Q: What does DFT-PBEsol give for HgZn₅Te₆ [Cm] (-2% biaxial strain in the (100) plane)?
A: The V/N is 28.2 Å3/atom.

Q: What does SCAN give for niobium phosphide [Fm3̄m]?
A: The V/N is 16.3 Å3/atom.

Q: What does SCAN give for magnesium chloride [P4₂/mnm] (-1% biaxial strain in the (001) plane)?
A: The harmonic mean of the directional hole effective masses is 1.422 m_0, the total energy per atom referenced to zero strain is 1.194 meV per atom and the ⟨σ∥⟩ (tension positive) is -0.821 GPa.

Task: estimate the DFT-PBEsol result for Tc₂Al [I4/mmm] (-2.25% uniaxial strain along [001], other dimensions held).
Answer: minimum optical phonon frequency ω_min at the Γ point (imaginary modes negative) 280.1 1/cm

Q: What does DFT-PBE give for Zr3Mn3Bi2 [R32] (no spin)?
A: The V/N is 18.3 Å3/atom.

Task: estimate the DFT-PBE result for PZT 50/50 [Pmm2] (-0.75% biaxial strain in the (001) plane) (remark: doubtful).
Answer: electron effective mass 1.05 m_0

Q: What does DFT-PBEsol give for YBa₂Cu₃O₇ [Pmmm] (+2% uniaxial strain along [100], other dimensions held)?
A: The total energy per atom referenced to zero strain is 3.078 meV per atom and the σ (uniaxial, tension positive) is 4.203 GPa.

Q: What does rev-vdW-DF2 give for WMoS₂Se₂ [P6̄m2] (remark: without LO-TO splitting)?
A: The maximum zone-center phonon frequency (no LO-TO splitting) is 445 1/cm.